First-principles data

With SevenNet-0 (machine-learned potential), we obtain for Cu2ZnSiSe4 (space group Pmn21) (+2% biaxial strain in the (010) plane, other dimensions held) a strain energy of 7.103 meV atom⁻¹ and a mean in-plane stress σ∥ (positive = tensile) of 2.509 GPa. Calculations on Sr4MgZnSb4 (space group Cm) (+1.5% (001) biaxial strain, out-of-plane dimension fixed) with PET-OMAD-S (machine-learned potential) yield a strain energy of 4.091 meV atom⁻¹ and a mean in-plane stress σ∥ (positive = tensile) of 1.320 GPa. Calculations on Pb2Sn2S3Te (space group Pmm2) (under uniaxial strain of -3.6% in the [100] direction, other dimensions fixed) with DFT-r2SCAN yield a strain energy of 10.21 meV atom⁻¹ and a uniaxial stress (+ tensile, − compressive) of -3.280 GPa. With vdW-DF-C09, we obtain for Mg2CdGeS4 (space group Cm) (biaxially strained by +3% in the (001) plane) (remark: doubtful) a strain energy of 16.44 meV atom⁻¹ and a mean in-plane stress σ∥ (positive = tensile) of 4.347 GPa. With DFT-PBEsol, we obtain for VPd3 (space group P63/mmc) (+0.75% biaxial strain in the (0001) plane) a strain energy of 1.840 meV atom⁻¹ and a mean in-plane stress σ∥ (positive = tensile) of 2.794 GPa. Calculations on ScAuAl (space group P-62c) (biaxially strained by +0.8% in the (10-10) plane) with DFT-PBEsol (remark: doubtful: the k-mesh, or the interpolation on it, may be too coarse) yield a strain energy of 1.259 meV atom⁻¹. With SevenNet-l3i5 (machine-learned potential), we obtain for MnGaGe (space group P4/nmm) (-2% biaxial strain in the (001) plane) a strain energy of 5.845 meV atom⁻¹ and a mean in-plane stress σ∥ (positive = tensile) of -3.196 GPa. With DFT-PBEsol, we obtain for LiNbO3-type ZnTiO3 (space group R3c) (+2.25% shear strain between [0001] and [1-100]) a strain energy of 1.073 meV atom⁻¹ and a shearing stress (τ) of 1.496 GPa. With DFT-r2SCAN, we obtain for bcc wolfram (uniaxial [111] strain of -2.25%) (remark: doubtful) a strain energy of 12.49 meV atom⁻¹. With PET-OMat-S (machine-learned potential), we obtain for Sr3TiFe2O9 (space group P4/mmm) (uniaxial [110] strain of +0.8%) a strain energy of 0.558 meV atom⁻¹ and a uniaxial stress (+ tensile, − compressive) of 1.819 GPa. Calculations on MoCo4Al5 (space group P4/mmm) (biaxially strained by +2.4% in the (001) plane) with DFT-r2SCAN (remark: doubtful) yield a strain energy of 13.86 meV atom⁻¹. With BEEF-vdW, we obtain for IrCu4Ag (space group P3m1) (uniaxial [11-20] strain of +2%) a strain energy of 1.708 meV atom⁻¹ and a uniaxial stress (+ tensile, − compressive) of 2.267 GPa.